Calculated properties

Formula, Space group, Functional, Result
Fe₄Ti₂O₉, P1, r2SCAN+U, density 4.89 g/cm³; energy above competing phases 8 meV/atom
Cd₃Zn₂TeSe₄(100) surface, Imm2, r2SCAN+rVV10, surface energy 0.43 J/m²